DFT results

| Formula | Symmetry | Case | Functional | Result |
|---|---|---|---|---|
| C10H16Cu3N10Zn | P-1 | - | r²SCAN+rVV10 | electron effective mass mn* (density of states) 8.0 m0; conduction-band effective DOS at 300 K 5.6e+20 per cm³; separation between the lowest conduction band and the next one of the same spin 0.35 eV; separation between the spin-up and spin-down conduction band minima 1.27 eV; mh 41 m0; mh* (DOS) 8.0 m0 |
| MgPd3Sb2 | C2/m | 121Sb Mössbauer spectrum | r²SCAN | average Mössbauer isomer shift (IS) referenced to InSb -0.02 mm/s |